{"formula": "calcium zirconium tin oxide Ca2ZrSnO6", "sg": "P4/mmm", "xc": "PBEsol", "incompressibility [GPa]": 165}